First-principles data

[HSE06] SrCaGa4O8 (space group Imm2), neutral Sr interstitial, 28-atom cell, from the pure elements: formation energy E_f = 0.0 eV
[OFR2] Mg4YAg (space group Pmma, no. 51): mean density of states in a window of roughly ±0.4 eV centred on E_F = 0.500 states/eV per atom
[r2SCAN] LaPdGe2 (space group Cmcm, no. 63): formation enthalpy = -0.9 eV per atom
[PBEsol+DMFT] FeCo3Ga4 (space group P4/mmm, no. 123), Al-for-Ga substitution (next to 4 Co and 4 Fe), dopant: Al, 25% (remark: doubtful: the result may owe much to the strain of another method's geometry): largest persistent d-electron local moment in the paramagnet = 0.660 μB, maximum instantaneous local moment of a d shell = 1.796 μB
[r2SCAN+D3(BJ)] Ta3WSe8 (space group Cm), sheet, 2 layers: mean density of states in a window of roughly ±0.2 eV centred on E_F = 0.429 states/eV per atom
[HSE06] CaNi4Sn6 (space group I-42m, no. 121): theoretical band gap E_g = 0.0 eV
[r2SCAN] CuIn2AsSe2 (space group I-4m2, no. 119), (100) facet, 4.2 Å thick film: theoretical band gap E_g = 0.7 eV
[MS1] HfNiP (space group P-6m2, no. 187), Fe-for-Ni substitution, sublattice concentration 1/12 (remark: doubtful: it includes the strain energy of another functional's geometry): ΔE_sub = 1.0 eV
[HSE06] CsYbS2 (space group R-3m), (11-20) surface, 5.9 Å film (remark: 4f levels left out): theoretical band gap E_g = 2.7 eV
[r2SCAN] In3S4 (space group I41/amd), Zn substituting for In (6-fold site), 1 in 12: mean density of states in a window of roughly ±0.4 eV centred on E_F = 0.277 states/eV per atom
[PET-OMat-S (machine-learned potential)] Zr2InAl (space group I4/mmm), (100) surface, 4.3 Å film: surface formation energy = 1.2 J/m²
[r2SCAN] TaNb2W8 (space group C2/m, no. 12), (100) facet, 7.8 Å thick film: vacuum work function = 3.9 eV
[PBEsol] La3Pd2Sn4 (space group C2/m, no. 12), (010) facet, 4.7 Å thick film: mean density of states in a window of roughly ±0.2 eV centred on E_F = 0.609 states/eV per atom
[PBEsol] Ti2CoGa3 (space group P6_3/mmc, no. 194): formation enthalpy = -0.5 eV per atom
[HSE06] PtAuAgZn (space group P4mm), Fe substituting for Pt, 1 in 8: mean density of states in a window of roughly ±0.4 eV centred on E_F = 0.246 states/eV per atom, spin polarization near E_F = -6.48 %, net spin magnetisation per cell = 3.539 μB, maximum site-projected spin moment = 3.525 μB
[HSE06] SnGe4Se4Te (space group Cm, no. 8), neutral native Te interstitial, simulation box of 30 atoms: theoretical energy gap between occupied and unoccupied states = 0.135 eV
[r2SCAN+D3(BJ)] NiAs-type BaO (space group P63/mmc), Rb substituting for Ba, 1 in 18: net spin magnetisation per cell = 0.927 μB, maximum site-projected spin moment = 0.067 μB
[MS-PBEl] Ca2Pd3Sn2 (space group R3m, no. 160), neutral Ca monovacancy (13-fold site), 28-atom host supercell, chemical potentials taken from the elemental phases (remark: doubtful: it includes the strain energy of another functional's geometry): formation energy E_f = 0.9 eV
[SOGGA] Ta4NbV3C8 (space group Pmm2, no. 25), neutral C monovacancy (site 3 of 6), 32-atom host supercell, chemical potentials taken from the elemental phases (remark: doubtful: it includes the strain energy of another functional's geometry): formation energy E_f = 0.1 eV
[r2SCAN+SOC] YB6 (space group Pm-3m, no. 221), Sn-for-Y substitution, sublattice concentration 1/8: ΔE_sub = 5.0 eV
[MACE-MPA-0+D3(BJ) (machine-learned potential)] Ga2Al3InN6 (space group P1, no. 1): average volume per atom = 12 Å^3/atom
[LDA] Ni5Sn (space group R32, no. 155) (remark: doubtful: the average over energy may be far from the value at the Fermi level itself, and can even change the other way): mean density of states in a window of roughly ±0.4 eV centred on E_F = 1.518 states/eV per atom
[HSE06] Li2AgAsSeS3 (space group Cm, no. 8): theoretical band gap E_g = 2.5 eV
[r2SCAN] Zr4NbNi5Sn5 (space group R3m, no. 160), Ge-for-Sn substitution (site 5 of 5), sublattice concentration 1/15: ΔE_sub = -0.1 eV
[HSE06] Hf2MoPd (space group P4/mmm, no. 123), (110) facet, 9.3 Å thick film (remark: doubtful: it includes the strain energy of another functional's geometry): surface formation energy = 2.2 J/m²
[PBEsol] IrPt8 (space group I4/mmm, no. 139), (110) facet, 5.9 Å thick film: surface formation energy = 2.2 J/m²
[r2SCAN+SOC] Ta3Nb8 (space group C2/m, no. 12), neutral Nb monovacancy (next to 7 Nb and 1 Ta), 33-site supercell, μ_Ta at the Ta-rich limit (remark: doubtful: it includes the strain energy of another functional's geometry): formation energy E_f = 3.0 eV
[BLYP] LaPtSiGe (space group Amm2, no. 38): theoretical band gap E_g = 0.0 eV
[HISS] MoN (space group Pm-3m): mean density of states in a window of roughly ±0.4 eV centred on E_F = 0.235 states/eV per atom
[WC] W2MoCrN4 (space group P-6m2, no. 187), (11-20) facet, 7.0 Å thick film: mean density of states in a window of roughly ±0.2 eV centred on E_F = 0.571 states/eV per atom
[LDA] In2Ga2SeS3 (space group Fmm2, no. 42) (remark: doubtful: it includes the strain energy of another functional's geometry): ΔH_mix relative to InGaSe2 (I4/mcm) and InGaS2 (I4/mcm) = 3.041 meV per atom
[r2SCAN+SOC] SrPt2Ge (space group P6_3/mmc, no. 194), (10-10) facet, 7.5 Å thick film: vacuum work function = 3.6 eV